## In3AsSb2 (P3m1)
GGA-PBEsol results
formation energy per atom: -0.10 eV atom⁻¹

## TaNb2Ru3Ni3Cu3 (P-1)
GGA-PBEsol results
formation energy per atom: -0.19 eV atom⁻¹

## Ti2ZnSn (I4/mmm)
mBEEF results
formation energy per atom: -0.36 eV atom⁻¹

## YRuAl (P-62m)
r²SCAN results
formation energy per atom: -0.58 eV atom⁻¹

## InGa2AlSb4 (C2/m)
r²SCAN results
formation energy per atom: 0.06 eV atom⁻¹

## MgRh2CuB (P4/mmm)
AM05 results
formation energy per atom: -0.33 eV atom⁻¹

## ReNiPdSe6 (P312)
r²SCAN results
remark: doubtful: it includes the strain energy of another functional's geometry
formation energy per atom: -0.18 eV atom⁻¹

## Mg3RhAl3Si2 (P-62m)
rVV10 results
formation energy per atom: -0.29 eV atom⁻¹

## Au2BrI (P42cm)
DFT-LDA results
formation energy per atom: -0.23 eV atom⁻¹

## Sc4InN5 (I4/m)
r²SCAN results
formation energy per atom: -1.72 eV atom⁻¹

## Zr3RhGa5 (P-62m)
HSE results
remark: doubtful: it includes the strain energy of another functional's geometry
formation energy per atom: -0.80 eV atom⁻¹

## Ba3MgGe2 (Pn-3m)
SOGGA results
remark: doubtful: it includes the strain energy of another functional's geometry
formation energy per atom: -0.26 eV atom⁻¹